Formula	Symmetry	Case	lab value	Theory	Remark	CBM depth below vacuum [eV]
Sc2Te3 (scandium(III) telluride)	R-3m	2D sheet, 1 layer	-	PBE+D3(BJ)	-	4.76
Pb2TeS	R-3m	(11-20) surface, 10.9 Å film	-	r2SCAN	-	4.13
(11-20) Ca2SeTe surface	R-3m	4.4 Å film	-	HSE06	-	2.29
CsSrBr3 (cesium strontium bromide)	Pnma	(100) slab, 4.2 Å film	-	HSE06@PBE	-	2.10
FeC2N2Te2	C2/m	2D sheet, 2 layers	-	HSE06	doubtful	2.84
AlSe	C2/m	sheet, 3 layers	-	rev-vdW-DF2	-	3.78
WMoTe4	Cm	sheet, 2 layers	-	LDA	doubtful	4.07
(010) SnGeN2 surface	Ima2	3.8 Å film	-	PBEsol	-	4.14
(0001) α-quartz silica surface	P3221	9.1 Å film	SiO2 (amorphous): electron affinity = 0.9 eV (300 K, approximate)	RPBE+D3	-	4.34
Hf2Zr2P4ICl3	-	2D sheet	-	HSE06@PBE	doubtful: the step to a band edge, which was taken from another method's bands, may not hold here	4.03
BiSb3Se2Te4	-	2D sheet	-	PBE	-	4.28
(11-20) InGaSb2 surface	P3m1	8.9 Å film	-	HSE06	-	3.63
(010) TiGeO4 surface	Cmmm	16.1 Å film	-	r2SCAN	-	6.44
SnPtS4	P2/m	sheet, 2 layers	-	LDA	-	5.15
(11-20) CsCrS2 surface	R-3m	5.5 Å film	-	HSE06	doubtful: the run may have ended in a false, metastable or unconverged electronic or spin state	2.45
(110) chalcopyrite Ga2PAs surface	I-42d	9.8 Å film	-	r2SCAN	-	4.26
Bi2Te2Se	R-3m	2D sheet, 1 layer	-	LDA	-	4.53
HfSSe	Cm	2D sheet, 1 layer	-	PBE0@PBE	-	4.38
CdBiO2Cl	P21/m	2D sheet, 2 layers	-	LDA	-	4.41
(10-10) Pb3SeTe2 surface	P-3m1	7.8 Å film	-	LDA	-	4.41
(11-20) GaAlN2 surface	P3m1	4.7 Å film	-	HSE06@PBE	-	3.49
P (phosphorus)	-	substitutional Sb in a sheet, under +0.8% of biaxial strain in its plane, 3.12% Sb	-	r2SCAN	doubtful	4.04
Ga2SeS	R3m	sheet, 1 layer	-	PBE+D3(BJ)	doubtful	3.70
NaYS2 (sodium yttrium sulfide)	R-3m	(11-20) slab, 5.9 Å film	-	PBE	-	2.86